Computed values

We ran r2SCAN+rVV10 on L12 NbRh3(100)/cubic PbTiO3(100) (remark: this method failed a lab check: work of separation) and found that its interface separation energy is 3.22 J m-2.
When the NiSi(210)–Pb(001) interface is calculated with r2SCAN+rVV10, the work of interfacial separation per unit area is 1.51 J m-2, the adhesion energy W_ad (capped at twice the metal's surface energy) is 0.93 J m-2, the contact angle θ is 0 deg and the interfacial spacing d is 1.88 Å.
We ran r2SCAN+rVV10 on tetragonal MoSi2(001)/mullite-type Bi2Al4O9(100) (remark: this method failed a lab check: work of separation) and found that its interface separation energy is 0.24 J m-2.
When the ReB2(10−10)–W(110) interface is calculated with r2SCAN+rVV10 (remark: this method failed its lab check), the work of interfacial separation per unit area is 5.88 J m-2, the adhesion energy W_ad (capped at twice the metal's surface energy) is 5.88 J m-2 and the contact angle θ is 60 deg.
When C2/c Al2Ge2O7(11-1) on I-42m Cu2ZnGeS4(103) is calculated with r2SCAN+rVV10, the interface separation energy is 0.62 J m-2, the smallest cross-interface atomic separation is 2.05 Å and the interface dipole (ID) is 0.42 eV.
We ran r2SCAN+rVV10 on cubic AgBr(100)/cubic InSb(100) and found that its interface separation energy is 0.67 J m-2, its smallest cross-interface atomic separation is 2.70 Å and its interface dipole (ID) is 0.15 eV.
When cubic RhSi(100)/sillenite Bi12GeO20(100) is calculated with r2SCAN+rVV10 (remark: this method failed a lab check: work of separation), the interface separation energy is 1.25 J m-2.
We ran r2SCAN+rVV10 on tetragonal MgF2(100)/rhombohedral BaGeF6(11-20) and found that its interface separation energy is 0.40 J m-2, its smallest cross-interface atomic separation is 2.00 Å and its interface dipole (ID) is 0.98 eV.
When trigonal SrGeTeO6(11-20)/TiO2(101) (P4_2/mnm) is calculated with r2SCAN+rVV10, the interface separation energy is 1.63 J m-2, the smallest cross-interface atomic separation is 1.88 Å and the interface dipole (ID) is -0.14 eV.
We ran r2SCAN+rVV10 on the LaPO4(001)–Sb(0001) interface (remark: this method failed a lab check: a work of adhesion's change between two substrates) and found that its work of interfacial separation per unit area is 0.31 J m-2 and its adhesion energy W_ad (capped at twice the metal's surface energy) is 0.31 J m-2.
When rhombohedral Ga2O3(01-12)/orthorhombic Ta3N5(110) is calculated with r2SCAN+rVV10, the interface separation energy is 1.75 J m-2, the smallest cross-interface atomic separation is 1.87 Å and the interface dipole (ID) is -0.28 eV.
When tetragonal SnO(001)/tetragonal BaO2(001) is calculated with r2SCAN+rVV10, the interface separation energy is 1.37 J m-2, the smallest cross-interface atomic separation is 1.98 Å and the interface dipole (ID) is 2.23 eV.
When D03 LaMg3(100)/cubic HfN(100) is calculated with r2SCAN+rVV10, the interface separation energy is 1.80 J m-2, the smallest cross-interface atomic separation is 2.25 Å and the contact potential difference V_CPD is 1.08 eV.
When orthorhombic PtSi(011)/hexagonal BN(0001) is calculated with r2SCAN+rVV10 (remark: this method failed a lab check: work of separation), the interface separation energy is 0.35 J m-2.
When monoclinic As2Te3(201)/tetragonal Ba2ZnN2(110) is calculated with r2SCAN+rVV10, the interface separation energy is 0.43 J m-2, the smallest cross-interface atomic separation is 2.98 Å and the interface dipole (ID) is 1.33 eV.
We ran r2SCAN+rVV10 on trigonal BaMg2As2(0001)/α-CdP2(100) and found that its interface separation energy is 0.83 J m-2, its smallest cross-interface atomic separation is 2.50 Å and its interface dipole (ID) is -0.77 eV.